Simulation summary

Compound	Space group	System	Method	Result
Ti3SnC	Pm-3m	-	HSE06 hybrid DFT	lowest ω$_{opt}$(Γ) (< 0 if imaginary) 170.5 cm-1
AgGaTe2	I-42d	-1.5% biaxial strain in the (110) plane	PET-OMat-S (machine-learned potential)	lowest ω$_{opt}$(Γ) (< 0 if imaginary) 24.94 cm-1
rhombohedral Ga$_{2}$Sc$_{2}$AlN$_{5}$	R3m	external pressure of 12 GPa	GGA-PBEsol	lowest ω$_{opt}$(Γ) (< 0 if imaginary) 114.7 cm-1; average high-frequency dielectric constant 8.931; isotropically averaged refractive index n(λ → ∞) 2.989
orthorhombic Cs$_{3}$NbO$_{2}$S$_{2}$	Imm2	-	PET-OMat-S (machine-learned potential)	lowest ω$_{opt}$(Γ) (< 0 if imaginary) 41.85 cm-1
tetragonal Mg$_{2}$YSi$_{2}$	P4/mmm	-	GGA-PBEsol	lowest ω$_{opt}$(Γ) (< 0 if imaginary) 147.3 cm-1
cubic YScIrZn	F$\bar{4}$3m	-	GGA-PBEsol	lowest ω$_{opt}$(Γ) (< 0 if imaginary) 81.02 cm-1; λ$_{e}$-ph 0.426; mean free path l$_{e}$ of conduction electrons at 300 K 5.652 nm
tetragonal Ir$_{5}$Au	P4/mmm	-	SG4	lowest ω$_{opt}$(Γ) (< 0 if imaginary) 69.29 cm-1
rhombohedral MgRh$_{5}$	R32	-	PET-OMAD-S (machine-learned potential)	lowest ω$_{opt}$(Γ) (< 0 if imaginary) 116.6 cm-1
MgMoO4	I41/a	-	PET-MAD-S 1.6 (machine-learned potential)	lowest ω$_{opt}$(Γ) (< 0 if imaginary) 90.30 cm-1
In4N2PSb	P3m1	-1% biaxial strain in the (0001) plane	r2SCAN meta-GGA	lowest ω$_{opt}$(Γ) (< 0 if imaginary) 26.05 cm-1
MnGaP2O8	C2	on the lattice of AlGaP2O8	r2SCAN meta-GGA	lowest ω$_{opt}$(Γ) (< 0 if imaginary) 52.69 cm-1
cubic InZnF$_{3}$	Pm$\bar{3}$m	-	GGA-PBEsol	lowest ω$_{opt}$(Γ) (< 0 if imaginary) 29.03 cm-1; average high-frequency dielectric constant 4.047; isotropically averaged refractive index n(λ → ∞) 2.012; optical anisotropy Δn (n$_{e}$ − n$_{o}$) 0.000
trigonal Ge$_{3}$Ga$_{3}$Sb$_{3}$SeS$_{2}$	P31m	uniaxial [11$\bar{2}$0] strain of +2%, laterally clamped	MACE-MPA-0+D3(BJ) (machine-learned potential)	lowest ω$_{opt}$(Γ) (< 0 if imaginary) 33.73 cm-1
Ba6SrCa2Zn3	Cmm2	+1.5% biaxial strain in the (001) plane	GGA-PBEsol	lowest ω$_{opt}$(Γ) (< 0 if imaginary) 35.94 cm-1
tetragonal Hf$_{3}$Ru$_{2}$Pd	P4/mmm	-	MACE-MPA-0 (machine-learned potential)	lowest ω$_{opt}$(Γ) (< 0 if imaginary) 54.93 cm-1
LuSb2O4Cl	#123	-	GGA-PBEsol	lowest ω$_{opt}$(Γ) (< 0 if imaginary) 73.12 cm-1; average high-frequency dielectric constant 6.277; isotropically averaged refractive index n(λ → ∞) 2.506